Calculated properties

## BiHgCa [F-43m], magnesium atom occupying a mercury lattice site (Mg<sub>Hg</sub>), 1 out of 8
PBEsol results
substitution energy: 0.15 eV

## 4H-germanium, arsenic on a lattice site (As<sub>Ge</sub>) (site 2 of 2), 1 out of 32
MACE-MPA-0 (machine-learned potential) results
substitution energy: 0.08 eV

## ordered Zr<sub>0.5</sub>Ti<sub>0.5</sub>Si<sub>2</sub> [F222], tantalum atom occupying a zirconium lattice site (Ta<sub>Zr</sub>), 1 out of 6
r²SCAN results
substitution energy: -0.02 eV

## ordered Mg<sub>0.6</sub>Zn<sub>0.4</sub>O [R-3m], gallium atom occupying a zinc lattice site (Ga<sub>Zn</sub>), 1 out of 8
MACE-MPA-0 (machine-learned potential) results
substitution energy: 0.57 eV